Compound, Space group, Case, Functional, Remark, Result
NaAgCdSeS, P3m1, 3 + 3 superlattice, r²SCAN, -, volume 22.8 Å³ per atom
Ag2AlGaO4, P-3m1, 1 + 1 superlattice, LDA, -, mean electron mass 0.40 electron masses
InCrFCl2, P4/mmm, -, r²SCAN, -, density 4.064 g/cm³; mean distance to the nearest neighbour 2.471 Å; lattice constant a 5.148 Å; lattice constant c 3.958 Å; mean distance from Cl to its 2 nearest neighbours 2.574 Å
nickel platinum germanide NiPtGe4, P2/m, "m/n superlattice, m = 1, n = 1", SevenNet-0 (machine-learned potential), -, volume 17.1 Å³ per atom
strontium calcium oxide SrCaO2, R-3m, "m/n superlattice, m = 2, n = 2", rigid-ion Morse (force field), -, volume 15.2 Å³ per atom
LaYFe2C4, P1, 1 + 1 superlattice, HSE06, doubtful: it includes the strain energy of another functional's geometry, energy of formation -0.09 eV per atom
LaRu2AsSi, I4mm, -, r²SCAN+rVV10, -, volume 18.0 Å³ per atom
intermetallic FeCoPt6, Fm-3m, "m/n superlattice, m = 1, n = 1", LDA (VWN), -, density of states within about 0.4 eV of the Fermi level 1.237 states/eV per atom; spin polarisation near the Fermi level -40.34 %; largest spin moment on one atom 3.088 μB
RhIn2, P4/mmm, -, vdW-DF3-opt2, -, theoretical band gap 0.00 eV
Fe4Co2SiGe, P-4m2, "m/n superlattice, m = 1, n = 1", PBEsol, -, theoretical band gap 0.00 eV
intermetallic PtAuAg2, R-3m, "m/n superlattice, m = 1, n = 1", MACE-MPA-0 (machine-learned potential), -, energy of formation -0.04 eV per atom
intermetallic CoSn2, I4/mcm, -, WC, -, density of states within about 0.4 eV of the Fermi level 0.578 states/eV per atom
MnP-type ZrTe, Pnma, -, PBEsol, -, density of states within about 0.4 eV of the Fermi level 0.482 states/eV per atom
intermetallic ScTiCuAl3, P-6m2, "m/n superlattice, m = 2, n = 2", MACE-MPA-0 (machine-learned potential), -, volume 16.4 Å³ per atom
calcium cadmium zinc sulfide Ca2CdZnS4, Pmm2, -, SCAN0, -, theoretical band gap 4.01 eV
Ag2BrI, -, sheet, LDA, doubtful: it includes the strain energy of another functional's geometry, energy of formation -0.37 eV per atom